## t-ZrO₂:Ca (P42/nmc) with 3.12% Ca on the cation sublattice and 1.56% charge-compensating V_O on the O sublattice, Zr₃₁CaO₆₃ SQS supercell, one configuration, matched to the polar phase's (111) plane at -2% biaxial strain, own lowest-energy orientation
r2SCAN+rVV10 results
mean Bader charge on Ca atoms: 1.58 e
mean Bader charge on Zr atoms: 2.69 e
mean Bader charge on O atoms: -1.35 e